DFT-PBE predicts that TiTaSi$_2$ (space group R-3m) has a heat of formation of -0.3 eV/atom.

DFT-PBEsol predicts that MgPb$_4$SnSe$_4$S$_2$ (space group P2/m) (remark: doubtful: it includes the strain energy of another functional's geometry) has a mixing energy relative to MgPb$_4$SnS$_6$ and MgPb$_4$SnSe$_6$ in the P2/m structure of 8.594 meV per atom.

MACE-MPA-0 (machine-learned potential) gives a 2D form of Ta$_3$CrTe$_4$Se$_4$ (remark: not the ground state) an enthalpy of mixing from the two-dimensional end members Ta$_3$CrSe$_8$ and Ta$_3$CrTe$_8$ of the same structure type of 24.23 meV per atom.

DFT-PBEsol predicts that a (010) slab of MgZnO$_2$ (space group C2/m) (7.5 Å slab) has a mean distance to the closest neighbouring atom of 2.037 Å, a film thickness t from the outermost nuclear positions of 5.997 Å and a minimum interatomic distance of 1.971 Å.